| Compound | Space group | System | Functional | Remark | ΔEf [eV/atom] |
|---|---|---|---|---|---|
| TiV4Nb | No. 216 | - | PET-OMat-S (machine-learned potential) | - | 0.00 |
| La8P3NS3 | R-3m | - | MS-PBEl | doubtful: it includes the strain energy of another functional's geometry | -1.68 |
| Sr2Bi2O2S3 | No. 12 | - | MACE-MPA-0 (machine-learned potential) | - | -1.61 |
| BaPdS2O | Cmcm | - | hybrid DFT (HSE06) | doubtful: it includes the strain energy of another functional's geometry | -1.08 |
| Sc3VC2P2 | No. 164 | - | DFT (r2SCAN) | - | -0.94 |
| Sn4HgSe2Te3 | R3m | - | MS1 | doubtful: it includes the strain energy of another functional's geometry | -0.23 |
| InAl6Sb7 | No. 146 | - | SevenNet-0+D3(BJ) (machine-learned potential) | - | -0.09 |
| MnNi6 | R-3m | - | MACE-MPA-0 (machine-learned potential) | - | 0.01 |
| Sn3Si6C | No. 44 | - | DFT-PBEsol | - | 0.35 |
| In3BP2Sb2 | No. 6 | - | DFT-PBEsol | - | 0.08 |
| ordered Pd2AgZn0.5Cd0.5 | No. 123 | - | optB86b-vdW | - | -0.27 |
| hafnium dodecaboride (HfB12) | No. 225 | - | PET-OMAD-S (machine-learned potential) | - | -0.19 |
| NbPt2Al5 | No. 139 | - | MACE-MPA-0 (machine-learned potential) | - | -0.68 |
| thiospinel copper thiochromite | - | Fd-3m symmetry before optimization | SCAN | doubtful: it includes the strain energy of another functional's geometry | -0.95 |
| CrRu2Ni9 | No. 123 | - | DFT-PBEsol | - | 0.11 |
| HfZrTaS6 | P3m1 | - | DFT (LDA) | doubtful: it includes the strain energy of another functional's geometry | -1.50 |
| ordered SnS0.5Se0.5 | No. 123 | - | DFT-PBEsol | - | -0.44 |
| W2GeSn3 | Cm | - | DFT-PBEsol | - | 0.27 |
| BaAgPO4 | No. 82 | - | DFT-PBEsol | - | -2.18 |
| Ti3VSiC2 | Cmcm | - | r2SCAN+SOC | - | -0.87 |
| CdPb2SnS4 | No. 12 | - | PET-OMat-S (machine-learned potential) | - | -0.49 |
| MgNi2Ga | P42/mmc | - | DFT-PBEsol | - | -0.31 |
| ordered Ge0.8125Si0.1875 | No. 160 | - | DFT-PBEsol | - | 0.01 |
| trigonal iron thiogallate | - | ferromagnetic order | rev-vdW-DF2 | - | -0.63 |
| Sc5Pt4Ga | No. 123 | - | AM05 | doubtful: it includes the strain energy of another functional's geometry | -1.05 |
| Cd2Zn3Se5 | I-4m2 | - | DFT (LDA) | doubtful: it includes the strain energy of another functional's geometry | -0.60 |
| Sn3Cd3STe5 | No. 8 | - | WC | - | -0.32 |
| ScTa2In4 | No. 139 | - | DFT (r2SCAN) | - | -0.09 |
| PtReS4 | No. 12 | - | rev-vdW-DF2 | - | -0.35 |
| ZrSiC2 | P3m1 | - | DFT-PBEsol | - | -0.02 |
| Ag4Mg5Al | No. 123 | - | MACE-MPA-0 (machine-learned potential) | - | -0.19 |
| Sr4AuHg3 | No. 25 | - | DFT (r2SCAN) | - | -0.61 |